Simulation summary

We ran r2SCAN on Ga1 Mg1 Zn1 [P6₃mc, no. 186] and found that its width of the spectral range with hyperbolic behavior is 0.00 eV, its CIELAB chroma C*_ab is 2, its L* value is 87, its CIELAB red–green component is 0.00, its b* component in CIE L*a*b* color space is -2 and its minimum plasma frequency over polarization directions is 6.65 eV.

When Ba1 Ni1 Sn3 [I4mm, no. 107] is calculated with r2SCAN, the width of the spectral range with hyperbolic behavior is 0.00 eV, the CIELAB chroma C*_ab is 2, the L* value is 80, the CIELAB red–green component is 2, the b* component in CIE L*a*b* color space is 1 and the minimum plasma frequency over polarization directions is 3.59 eV.

We ran r2SCAN on Cd2 In2 Mg4 Te1 [P3̄m1, no. 164] and found that its width of the spectral range with hyperbolic behavior is 0.00 eV, its CIELAB chroma C*_ab is 1, its L* value is 93, its CIELAB red–green component is -1, its b* component in CIE L*a*b* color space is 1 and its minimum plasma frequency over polarization directions is 3.24 eV.

We ran r2SCAN+rVV10 on Au1 Pd1 Te4 [P2/m, no. 10] and found that its width of the spectral range with hyperbolic behavior is 0.00 eV, its CIELAB chroma C*_ab is 3, its L* value is 87, its CIELAB red–green component is 0.00, its b* component in CIE L*a*b* color space is 3 and its minimum plasma frequency over polarization directions is 4.43 eV.

When Mg6PdCu2 [I4/mmm] is calculated with r2SCAN, the width of the spectral range with hyperbolic behavior is 0.00 eV, the CIELAB chroma C*_ab is 2, the L* value is 91, the CIELAB red–green component is -1, the b* component in CIE L*a*b* color space is 1 and the minimum plasma frequency over polarization directions is 7.02 eV.

We ran r2SCAN on IrB [P-6m2] and found that its width of the spectral range with hyperbolic behavior is 0.00 eV, its CIELAB chroma C*_ab is 4, its L* value is 77, its CIELAB red–green component is 2, its b* component in CIE L*a*b* color space is 4 and its minimum plasma frequency over polarization directions is 4.01 eV.

When PdSb2 [Pnnm] is calculated with r2SCAN, the width of the spectral range with hyperbolic behavior is 0.00 eV, the CIELAB chroma C*_ab is 3, the L* value is 84, the CIELAB red–green component is -3, the b* component in CIE L*a*b* color space is 1 and the minimum plasma frequency over polarization directions is 4.14 eV.

We ran r2SCAN on Ge1 Na3 Ni1 Sr1 [P4/nmm, no. 129] and found that its width of the spectral range with hyperbolic behavior is 0.00 eV, its CIELAB chroma C*_ab is 14, its L* value is 85, its CIELAB red–green component is 1, its b* component in CIE L*a*b* color space is 14 and its minimum plasma frequency over polarization directions is 2.75 eV.

We ran r2SCAN on YPdGa [Pnma] and found that its width of the spectral range with hyperbolic behavior is 0.00 eV, its CIELAB chroma C*_ab is 13, its L* value is 77, its CIELAB red–green component is 5, its b* component in CIE L*a*b* color space is 12 and its minimum plasma frequency over polarization directions is 3.07 eV.

We ran r2SCAN on Nb8C7 [P4332] and found that its width of the spectral range with hyperbolic behavior is 0.00 eV, its CIELAB chroma C*_ab is 8, its L* value is 80, its CIELAB red–green component is 0.00, its b* component in CIE L*a*b* color space is 8 and its minimum plasma frequency over polarization directions is 3.74 eV.

When BaMg2In2 [I4/mmm] is calculated with r2SCAN, the width of the spectral range with hyperbolic behavior is 0.00 eV, the CIELAB chroma C*_ab is 12, the L* value is 80, the CIELAB red–green component is -1, the b* component in CIE L*a*b* color space is 12 and the minimum plasma frequency over polarization directions is 4.24 eV.

We ran r2SCAN+rVV10 on Bi1 Li2 Pt1 [F4̄3m, no. 216] and found that its width of the spectral range with hyperbolic behavior is 0.00 eV, its CIELAB chroma C*_ab is 14, its L* value is 59, its CIELAB red–green component is 11, its b* component in CIE L*a*b* color space is -9 and its minimum plasma frequency over polarization directions is 5.91 eV.